Calculated properties

VLuO3 perovskite(001) surface, 10.3 Å film by HSE06 hybrid DFT (remark: doubtful) -> computed Eg 2.1 eV
CaZn4Al2 intermetallic (I4/mmm, No. 139) by vdW-DF3-opt2 -> computed Eg 0.0 eV
ordered Cs1.5K0.5AgSb0.5As0.5 (Pm, No. 6) by DFT (PBEsol) -> computed Eg 1.0 eV
ZrTi2Sn2Se10 (C2/m), sheet, 1 layer by r2SCAN meta-GGA -> computed Eg 0.5 eV